Computed values

Compound; Space group; Case; Functional; Remark; Formation energy [eV atom⁻¹]
Cu2TiTe3; P21/m; -; r2SCAN+D3(BJ); -; -0.5
Ge₃SbO₄F₃; R3, no. 146; -; LDA; doubtful: it includes the strain energy of another functional's geometry; -1.7
Pb₇SnSe₈; Fm-3m, no. 225; -; PET-MAD-S 1.6 (machine-learned potential); -; -0.7
NaRuS₃; R-3, no. 148; -; MACE-MPA-0 (machine-learned potential); -; -0.4
Sr2NbO4; I4/mmm; -; HSE06; -; -2.8
ordered MnPt₅As₀.₅P₀.₅; I4/mmm, no. 139; moments aligned ferromagnetically; r2SCAN; -; -0.5